First-principles data

crystal & case & functional & remark & result \\
\hline
Si(111), with one H on each top Si atom & etch step (*Si)3SiH + H2O(g) → (*Si)3Si(OH) + H2(g) (H2O replacing H), 1.15 nm² cell & r2SCAN+rVV10 & - & Si-O distance at the transition state (a bond that the reaction forms) 1.89 Å; H-H distance at the transition state (a bond that the reaction forms) 1.14 Å; O-H distance at the transition state (a bond that the reaction breaks) 1.13 Å; Si-H distance at the transition state (a bond that the reaction breaks) 1.78 Å; lower bound on the transition state's imaginary frequency 1191 cm-1 \\
β-Si$_3$N$_4$(0001) passivated by 6.0 NH$_2$ and 6.0 NH per nm² & etch step (*N)2(*NH)SiF + H2O(g) → (*N)2SiF(OH)···*NH2 (H2O adding across the Si-N back bond (to *NH)), cell area 1.50 nm² & r2SCAN+rVV10 & - & Si-O distance at the transition state (a bond that the reaction forms) 1.91 Å; N-H distance at the transition state (a bond that the reaction forms) 1.32 Å; O-H distance at the transition state (a bond that the reaction breaks) 1.15 Å; lower bound on the transition state's imaginary frequency 985 cm-1 \\
amorphous SiO$_2$ with 1.4 × 10¹⁴ free OH groups/cm² & etch step (*O)3SiF + H2O(g) → (*O)2SiF(OH) + *OH (H2O breaking the Si-O back bond), site: Si, initial bonds: F 1.58 Å, O 1.62 Å, O 1.64 Å, O 1.66 Å, bond broken: 1.66 Å, cell area: 1.45 nm² & r2SCAN+rVV10 & one patch of a glass that a learned potential made; one site of one small amorphous model; the surface is metastable, as it has a lower form & Si-O distance at the transition state (a bond that the reaction forms) 1.76 Å; O-H distance at the transition state (a bond that the reaction forms) 1.45 Å; O-H distance at the transition state (a bond that the reaction breaks) 1.06 Å; Si-O distance at the transition state (a bond that the reaction breaks) 2.04 Å; lower bound on the transition state's imaginary frequency 594 cm-1 \\